Simulation summary

amorphous In-Ga-Zn oxide (In:Ga:Zn = 2:1:1), metal with a share of the trapped electrons at interstitial H (charge -1; with two electrons trapped on metals) by DFT-r2SCAN (remark: such values missed their lab check, which had only other elements; a learned potential made the glass; most sites may ionize in a larger cell; some sites aren't minima in HSE06; most sites include a lasting rearrangement of the glass; most sites are probably less stable than at charge +1) → ¹¹⁵In C_Q magnitude (mean of 45 In sites) 266 MHz, magnitude of the ¹¹⁵In NQCC C_Q, lowest of 45 In-occupied sites 114 MHz, largest absolute ¹¹⁵In quadrupole coupling constant C_Q among 45 sites where the atom is In 519 MHz, site-to-site variation in the absolute ¹¹⁵In quadrupole coupling constant C_Q (1σ, 45 indium sites) 91 MHz, absolute value of C_Q(¹¹⁵In), averaged over the 10 sites with 3-fold oxygen coordination 329 MHz, absolute value of C_Q(¹¹⁵In), averaged over the 24 sites with 4-fold oxygen coordination 253 MHz
amorphous indium gallium oxide with an atomic In:Ga ratio of 3:1, metal atom (of those within 4 Å) whose 1s level changes most at interstitial H (charge +1) by DFT-r2SCAN (remark: such values missed their lab check, which had only other elements; a learned potential made the glass; some sites include a lasting rearrangement of the glass) → ¹¹⁵In C_Q magnitude (mean of 25 In sites) 181 MHz, magnitude of the ¹¹⁵In NQCC C_Q, lowest of 25 In-occupied sites 55 MHz, largest absolute ¹¹⁵In quadrupole coupling constant C_Q among 25 sites where the atom is In 329 MHz, site-to-site variation in the absolute ¹¹⁵In quadrupole coupling constant C_Q (1σ, 25 indium sites) 64 MHz, absolute value of C_Q(¹¹⁵In), averaged over the 8 sites with 5-fold oxygen coordination 171 MHz, absolute value of C_Q(¹¹⁵In), averaged over the 15 sites with 6-fold oxygen coordination 186 MHz
amorphous In-Ga-Zn oxide (In:Ga:Zn = 4:1:1), nearest metal to an H on metal at an O vacancy holding one H (charge +1) by DFT-r2SCAN (remark: such values missed their lab check, which had only other elements; a learned potential made the glass; some sites include a lasting rearrangement of the glass) → ¹¹⁵In C_Q magnitude (mean of 14 In sites) 224 MHz, magnitude of the ¹¹⁵In NQCC C_Q, lowest of 14 In-occupied sites 66 MHz, largest absolute ¹¹⁵In quadrupole coupling constant C_Q among 14 sites where the atom is In 388 MHz, site-to-site variation in the absolute ¹¹⁵In quadrupole coupling constant C_Q (1σ, 14 indium sites) 96 MHz, ¹¹⁵In NQCC magnitude abs(C_Q), averaged over the 6 sites where it is bonded to 4 O and 1 H 289 MHz, ¹¹⁵In NQCC magnitude abs(C_Q), averaged over the 8 sites where it is bonded to 5 O and 1 H 175 MHz
amorphous indium zinc oxide with an atomic In:Zn ratio of 1:2, nearest metal to an H on metal at interstitial H (charge -1) by HSE06 on r²SCAN geometries (remark: such values missed their lab check, which had only other elements; a learned potential made the glass; most sites probably have a lower form) → ¹¹⁵In C_Q magnitude (mean of 4 In sites) 229 MHz, magnitude of the ¹¹⁵In NQCC C_Q, lowest of 4 In-occupied sites 188 MHz, largest absolute ¹¹⁵In quadrupole coupling constant C_Q among 4 sites where the atom is In 261 MHz, site-to-site variation in the absolute ¹¹⁵In quadrupole coupling constant C_Q (1σ, 4 indium sites) 34 MHz